## Cd1 K4 S4 Zn1 (space group Pccm)
HSE06 results
computed E_gap: 3.50 eV